MoW3S2Se6, sheet by PBE → cell parameter a 6.577 Å, b-axis lattice constant 11.38 Å, average nearest-neighbor distance 2.481 Å, vertical distance between the top and bottom atoms 3.409 Å, shortest Se nearest-neighbour distance 2.541 Å, maximum distance from Se to its first-shell neighbors 2.559 Å
rhombohedral Li₂TbFe₉ [R3̄m, No. 166] by PBE → cell parameter a 4.898 Å, c-axis length 23.49 Å